With r²SCAN+rVV10, we obtain for a single Ru adatom at a B step (with a triangular microfacet) of Ni(111) (remark: the adatom is metastable, as it's lower once it enters or rearranges the surface) an energy change for attachment to the step from the lower terrace, relative to the terrace site of -1.055 eV.

Calculations on the gas-phase reaction vtms → Si(CH2)(CH3)2 + C2H4 (vtms: vinyltrimethylsilane, SiC5H12) with transition-state theory on ωB97M-V//PBE0-D3(BJ) with Lindemann falloff (remark: this method missed its lab check on main-group rates) yield a log10 of the rate constant in s⁻¹ at 300 °C in 100 Pa of N₂ of -19.1.